[DFT-r2SCAN] Cd5STe4 (space group R3m), (11-20) face, 6.8 Å thick: ionization potential = 5.61 eV